First-principles data

When a (111) film of Ir2P (about 10 Å thick, with Co for the outermost Ir) is calculated with PW91, the net magnetic moment μ is 0.25 μ_B/atom.
We ran DFT-PBEsol on ScZrTiTaO<sub>8</sub> (space group I-4, #82) and found that its hole effective mass m<sub>h</sub>* harmonically averaged over directions is 1.664 m0.
We ran TPSS on Cd substituting for Cu (site 4 of 4) in PdCu7 (space group Pmmm) (14.3% Cd) and found that its average DOS within approximately ±0.4 eV of the Fermi level is 0.301 states/eV per atom.
When L10 NiZn is calculated with DFT-PBEsol, the cell length a is 2.669 angstrom and the c lattice constant is 3.228 angstrom. Experiment gives NiZn (P4/mmm) a = 2.751, c = 3.211 Å (tetragonal).